Calculated properties

Calculations on ordered Cd0.5Hg0.5S0.5Se0.5 in R3m with LDA yield an enthalpy of formation of -0.39 eV/atom.

With rVV10, we obtain for AlBNP in Amm2 an enthalpy of formation of -0.20 eV/atom.

With MACE-MPA-0 (machine-learned potential), we obtain for Mg2PdIn in F-43m an enthalpy of formation of -0.36 eV/atom.

Calculations on Ge5Si7 in Cm with PET-MAD-S 1.6 (machine-learned potential) yield an enthalpy of formation of 0.02 eV/atom.

With MACE-MPA-0+D3(BJ) (machine-learned potential), we obtain for K3Mo2Cl9 in P63/mmc an enthalpy of formation of -1.58 eV/atom.

With PBE, we obtain for Nb3AsP2 in Cm (25% unlike-species pairs, Cm ordering) an enthalpy of formation of -0.92 eV/atom.

Calculations on GaIn2N2As in P3m1 with MACE-MPA-0 (machine-learned potential) yield an enthalpy of formation of -0.04 eV/atom.

Calculations on an atomically thin sheet of Li3AlGa2S6 with PBEsol yield an enthalpy of formation of -0.92 eV/atom.

With PET-OMAD-S (machine-learned potential), we obtain for Heusler LuCu2In an enthalpy of formation of -0.29 eV/atom.

Calculations on GeBi2Sb2Te7 in P3m1 with rev-vdW-DF2 yield an enthalpy of formation of -0.16 eV/atom.

Calculations on 27R-SiC with PBEsol yield an enthalpy of formation of -0.27 eV/atom. As measured, SiC (cubic, beta, F-43m) has a formation enthalpy of -65.3 kJ/mol (298.15 K).

With MACE-MPA-0 (machine-learned potential), we obtain for HfGeO4 in Pc an enthalpy of formation of -2.72 eV/atom.

Calculations on CdPtF6 in R-3 with PBE yield an enthalpy of formation of -1.86 eV/atom.

With r2SCAN, we obtain for Ni5Zn4Ga in P4/m an enthalpy of formation of -0.28 eV/atom.

With PBEsol, we obtain for FeNiSn2 in P6/mmm an enthalpy of formation of -0.18 eV/atom.

With LDA, we obtain for HfSi2C3 in P3m1 (remark: doubtful: it includes the strain energy of another functional's geometry) an enthalpy of formation of -0.09 eV/atom.